Task: estimate the PBEsol result for Zr3Pt2AuAl3 in P31m.
Answer: density of states N(E) averaged over approximately EF ± 0.4 eV 0.528 states/eV per atom

Q: What does PBEsol give for Fe substituting for Nb in NbO in Pm-3m (1 in 12)?
A: The density of states N(E) averaged over approximately EF ± 0.4 eV is 0.432 states/eV per atom, the DOS spin polarization near EF is -5.79 %, the M_tot per cell is 2.321 Bohr magnetons and the maximum local spin moment is 2.559 Bohr magnetons.

Q: What does OFR2 give for Nb(Al)^{×} in Y-Nb-Al compound YNb2Al4 in I4/mmm (28-atom cell) (remark: doubtful: the average over energy may be far from the value at the Fermi level itself, and can even change the other way)?
A: The density of states N(E) averaged over approximately EF ± 0.4 eV is 0.618 states/eV per atom.

Q: What does HSE12s give for S substituting for O in La5Si3O in Fmmm (1 in 4) (remark: doubtful: the cells may differ in a second way, such as a distortion that only some of them made, so their differences needn't come from the stated change)?
A: The density of states N(E) averaged over approximately EF ± 0.4 eV is 0.654 states/eV per atom.

Task: estimate the r2SCAN+SOC result for a neutral H interstitial in Ba3Nb4O12 in Im-3m (38-atom cell) (remark: doubtful: the k-mesh, or the interpolation on it, may be too coarse).
Answer: density of states N(E) averaged over approximately EF ± 0.4 eV 0.206 states/eV per atom

Task: estimate the MS-PBEl result for Ga(Zn) (site 2 of 2) in Pt-Cu-Zn compound PtCu3Zn4 in Pmma (1 in 16).
Answer: density of states N(E) averaged over approximately EF ± 0.4 eV 0.291 states/eV per atom

Task: estimate the PBEsol result for Fe(Ni) (6-fold site) in Hf-Ni-Al compound HfNiAl in P-62m (1 in 9).
Answer: density of states N(E) averaged over approximately EF ± 0.4 eV 0.561 states/eV per atom

Task: estimate the PBEsol result for Mn(Ti) in titanium nickel germanide TiNi3Ge2 in P63/mmc (1 in 6).
Answer: density of states N(E) averaged over approximately EF ± 0.4 eV 0.688 states/eV per atom, DOS spin polarization near EF -3.51 %, M_tot per cell 3.393 Bohr magnetons and maximum local spin moment 3.405 Bohr magnetons

Q: What does SCAN+rVV10 give for O(N) (site 2 of 2) in hafnium indium nitride Hf4InN3 in P63/mmc (1 in 18)?
A: The density of states N(E) averaged over approximately EF ± 0.4 eV is 0.271 states/eV per atom.

Task: estimate the PBEsol result for Ga2MgSrBaAs4 in Cm.
Answer: density of states N(E) averaged over approximately EF ± 0.4 eV 0.183 states/eV per atom and excess enthalpy over a mechanical mixture of C2/m Sr2MgGa2As4 and C2/m Ba2MgGa2As4 3.868 meV atom⁻¹

Q: What does SCAN+rVV10 give for Fe2PtPdGaSi in P4mm?
A: The density of states N(E) averaged over approximately EF ± 0.4 eV is 0.541 states/eV per atom, the DOS spin polarization near EF is -59.26 % and the maximum local spin moment is 2.570 Bohr magnetons.

Q: What does LDA give for Si(Sn) in V-Pd-Sn compound VPd9Sn2 in P4/mmm (1 in 4)?
A: The density of states N(E) averaged over approximately EF ± 0.4 eV is 0.600 states/eV per atom, the DOS spin polarization near EF is 40.74 % and the maximum local spin moment is 1.101 Bohr magnetons.

Q: What does r2SCAN give for Ru(Ti)^{×} in Ti-Ta-Mo-Ru compound TiTaMoRu in F-43m (32-atom cell)?
A: The density of states N(E) averaged over approximately EF ± 0.4 eV is 0.587 states/eV per atom.

Task: estimate the PBEsol result for Bi substituting for Pb in Ti6Pb2O in P-3m1 (1 in 6).
Answer: density of states N(E) averaged over approximately EF ± 0.4 eV 1.039 states/eV per atom

Task: estimate the HSE06 result for Nb(Si) in Ti3C2Si MAX phase (1 in 8).
Answer: density of states N(E) averaged over approximately EF ± 0.4 eV 0.286 states/eV per atom

Q: What does PBEsol give for the barium platinum silicide Ba2PtSi in Amm2?
A: The density of states N(E) averaged over approximately EF ± 0.4 eV is 0.640 states/eV per atom.